Computed values

Crystal & Symmetry & Method & Remark & Enthalpy of mixing ΔH_mix from the I-4 end members Hg2GeTe4 and Zn2GeTe4 [meV atom⁻¹] \\
\hline
Ge2Hg3Te8Zn & C2 & MS0 & doubtful: it includes the strain energy of another functional's geometry & 6.516 \\